First-principles data

ReW3 (Immm) (+3% uniaxial strain parallel to [001]) was studied in MACE-MPA-0 (machine-learned potential) (remark: without LO-TO splitting), where its ω_max(Γ) equals 169 cm^-1.
Within PET-OMAD-S (machine-learned potential), SnPbNb6 (Pm-3) (remark: without LO-TO splitting) is found to have an ω_max(Γ) of 199 cm^-1.